Calculated properties

At the r2SCAN+rVV10//rev-vdW-DF2 level, the elementary step *SiH3N(CH3)2 → *SiH2N(CH3)2 + *H on tetragonal-phase MoSi2(110) with mixed Mo/Si termination (remark: the same calculation in rev-vdW-DF2 missed its lab check) shows a barrier height from the adsorbed reactant to the transition state of 0.25 eV and an energy of the activated complex relative to the reactant in the gas phase of -1.65 eV.
According to rev-vdW-DF2, O loss from adsorbed HCOOH to give CHOH* and O* on Mo(110) after preadsorption of 2.3 C5H5 per nm² (1.75 nm² cell) (remark: this method missed its lab check on clean surfaces' barriers; the barrier may be too high, as the path starts above the reactants' lowest state) has a barrier height from the adsorbed reactant to the transition state of 0.49 eV.
At the r2SCAN+rVV10//rev-vdW-DF2 level, the reaction Ti(CH3)2(Cp)* → Ti(CH3)2* + (Cp)* on Si-terminated TiSi(210) (axes b < c < a) (remark: the same calculation in rev-vdW-DF2 missed its lab check; DFT didn't follow the whole path) shows a barrier height from the adsorbed reactant to the transition state of 1.36 eV.
At the RPBE//rev-vdW-DF2 level, the elementary step SiH3N(CH3)2* → SiH2N(CH3)2* + H* at the Si/Ti-terminated (0001) surface of Ti5Si3 (remark: the program warned about an electronic state; it probably has a faster way to split) shows a barrier height from the adsorbed reactant to the transition state of 0.40 eV and an energy of the activated complex relative to the reactant in the gas phase of -1.39 eV.
At the rev-vdW-DF2 level, the reaction MoBr4* → MoBr3* + Br* on Si-terminated Mo3Si(110) precovered with 7.4 Br per nm² (1.35 nm² cell) (remark: this method missed its lab check on clean surfaces' barriers) shows a barrier height from the adsorbed reactant to the transition state of 1.92 eV and an energy of the activated complex relative to the reactant in the gas phase of 1.48 eV.
At the r2SCAN+rVV10//rev-vdW-DF2 level, CCCH2CH2C(O)O* dissociation to CCCH2CH2CO* + O* at the (100) surface of iridium (remark: the same calculation in rev-vdW-DF2 missed its lab check) shows a barrier height from the adsorbed reactant to the transition state of 0.36 eV.
At the RPBE//rev-vdW-DF2 level, the formation of SiH2* and I* from adsorbed SiH2I on (010)-oriented ScSi with Sc/Si surface termination (Miller indices for c < a < b) (remark: a bond is so stretched that an adsorbate may be little more than its pieces) shows a barrier height from the adsorbed reactant to the transition state of 0.12 eV.
According to r2SCAN+rVV10//rev-vdW-DF2, Ni(CH2CHCH2)2(ads) → Ni(CH2CHCH2)(ads) + CH2CHCH2(ads) on NiAl(110) (Al/Ni termination, Al precoverage 12.8 nm⁻²) (0.94 nm² cell) (remark: the same calculation in rev-vdW-DF2 missed its lab check on clean surfaces' barriers; the surface itself rearranges) has a barrier height from the adsorbed reactant to the transition state of 0.08 eV and an energy of the activated complex relative to the reactant in the gas phase of -1.97 eV.
According to r2SCAN+rVV10//rev-vdW-DF2, the surface reaction SiF4* → SiF3* + F* on CsCl-type RuSi (110), Ru/Si-terminated, carrying 12.3 F per nm² beforehand (0.97 nm² cell) (remark: the same calculation in rev-vdW-DF2 missed its lab check on clean surfaces' barriers; the surface itself rearranges; the layer rearranges into a lower form than its reference; an adsorbed state may be short-lived; the layer has a lower arrangement that the search missed; counts from the reactant's rearranged layer; may include a further rebuilding of the surface) has a barrier height from the adsorbed reactant to the transition state of 2.09 eV.
According to optB88-vdW//rev-vdW-DF2, the fragmentation of surface-bound SiH3SiH2SiH2 into SiH3SiH2 and SiH2 adsorbates on NiSi(010) (Ni and Si in the terminating layer, unit cell edges b < a < c) (remark: the same calculation in rev-vdW-DF2 missed its lab check; an adsorbate has partly split; the barrier may be far too high, as the path may not begin at the reactant's lowest pose) has a barrier height from the adsorbed reactant to the transition state of 0.81 eV.
At the rev-vdW-DF2 level, the reaction Ru(cymene)(tmm)* → Ru(CH2C(CH)CH2)(cymene)* + H* on Ru(0001) precovered with 7.5 CO per nm² (1.59 nm² cell, cymene: p-cymene, tmm: trimethylenemethane) (remark: this method missed its lab check on clean surfaces' barriers; a lower path may have been missed) shows a barrier height from the adsorbed reactant to the transition state of 0.32 eV.
According to rev-vdW-DF2, the CH2CH* → C2H2* + H* step on a η2-CuAl(001) slab with Al/Cu termination, Miller indices referred to axes b < c < a (remark: this method missed its lab check) has a barrier height from the adsorbed reactant to the transition state of 1.02 eV.
At the optB88-vdW//rev-vdW-DF2 level, the reaction Rh(CH2CHCH2)(CO)2* → Rh(CO)2* + CH2CHCH2* on Al/Rh-terminated RhAl(110) precovered with 5.9 CH3 per nm² (1.01 nm² cell) (remark: the same calculation in rev-vdW-DF2 missed its lab check on clean surfaces' barriers; the barrier may be too high, as the path starts above the reactants' lowest state; the layer rearranges into a higher form than its reference, and a lower one may exist; the saddle is mainly another motion than the bond's breaking) shows a barrier height from the adsorbed reactant to the transition state of 1.78 eV, an energy of the activated complex relative to the reactant in the gas phase of -0.33 eV and a TS energy shift, covered minus clean surface, gas-referenced of 2.05 eV.
According to r2SCAN+rVV10//rev-vdW-DF2, the reaction Ta((CH3)3CN)(N(CH3)2)3(NH2)* → Ta((CH3)3CN)(N(CH3)2)3* + NH2* on N-terminated ε-TaN(10-11) (remark: the same calculation in rev-vdW-DF2 missed its lab check) has a barrier height from the adsorbed reactant to the transition state of 0.23 eV.
At the r2SCAN+rVV10//rev-vdW-DF2 level, WOCl4* → WCl4* + O* on Si-terminated tetragonal WSi2(112) with 14.5 preadsorbed Si atoms/nm² (1.24 nm² cell) (remark: the same calculation in rev-vdW-DF2 missed its lab check on clean surfaces' barriers; the surface itself rearranges; the layer rearranges into a lower form than its reference; the barrier may be too high, as the path starts above the reactants' lowest state; the saddle has no imaginary mode on a rigid slab; the search may have missed a lower arrangement of the layer; further bonds break past the saddle) shows a barrier height from the adsorbed reactant to the transition state of 0.57 eV.
At the rev-vdW-DF2 level, the reaction Si2Cl6* → 2 SiCl3* on Ni-terminated δ-Ni2Si(100) (axes b < a < c) precovered with 22.9 Ni per nm² (1.05 nm² cell) (remark: this method missed its lab check on clean surfaces' barriers; the path may rise further; only an estimate, as no saddle converged; further bonds break past the saddle) shows a barrier height from the adsorbed reactant to the transition state of 0.20 eV and an energy of the activated complex relative to the reactant in the gas phase of -1.00 eV.